Simulation summary

Within DFT-LDA, Mg-substituted polar orthorhombic Hf₀.₅Zr₀.₅O₂ with Mg on 3.12% of cation sites, having compensating vacancies on 1.56% and uncompensated vacancies on 1.56% of its O sites (fully relaxed (zero stress), one Zr₁₆Hf₁₅MgO₆₂ SQS realization, single ferroelectric domain, Voigt axes 1 ∥ long lattice vector and 3 ∥ P counted from fluorite) (remark: not checked against measurements) is found to have a piezoelectric constant e33 of -1.40 C/m², a piezoelectric constant e31 of -0.76 C/m², a piezoelectric constant e32 of -1.29 C/m², a piezoelectric constant e15 of -0.02 C/m² and a piezoelectric constant e24 of 0.87 C/m².

Within DFT (PBEsol), wurtzite GaN with Be on 4.17% of the cation sites and Zr on 4.17% of the cation sites (stress-free, one quasi-random Ga44Be2Zr2N48 cell, single domain) (remark: not checked against measurements) is found to have a piezoelectric constant e33 of 0.83 C/m², a piezoelectric constant e31 of -0.42 C/m², a piezoelectric constant e15 of -0.28 C/m² and a piezoelectric constant e31,f of a clamped film of -0.65 C/m².

Within hybrid DFT (HSE06), w-ZnO with 4.17% Y and 2.08% compensating vacancies on the cation sublattice (fully relaxed, single Zn₄₅Y₂O₄₈ SQS, single domain) (remark: not checked against measurements) is found to have a piezoelectric constant e33 of 1.27 C/m², a piezoelectric constant e31 of -0.46 C/m², a piezoelectric constant e15 of -0.39 C/m² and a piezoelectric constant e31,f of a clamped film of -1.06 C/m².

magnesium-doped wurtzite ZnS (4.17% of cation sites) (fully relaxed, single Zn₄₆Mg₂S₄₈ SQS, single domain) was studied in DFT (r2SCAN) (remark: not checked against measurements), where its piezoelectric constant e33 equals 0.18 C/m², its piezoelectric constant e31 equals -0.15 C/m², its piezoelectric constant e15 equals -0.11 C/m² and its piezoelectric constant e31,f of a clamped film equals -0.21 C/m².